amorphous InGaZnO4 with a low mass density of 4.75 g cm⁻³, Ga atom (bonded to 4 O; 3.97 Å from the defect) at an O vacancy (charge 0; the missing O was bonded to 2 Ga and 1 Zn; nearest metals Ga at 2.1 Å, Ga at 2.4 Å, Zn at 2.6 Å, In at 3.6 Å and In at 3.6 Å) by HSE06 on r2SCAN geometries (remark: such values missed their lab check; a learned potential made the glass) => ⁷¹Ga quadrupolar coupling constant C_Q 27.0 MHz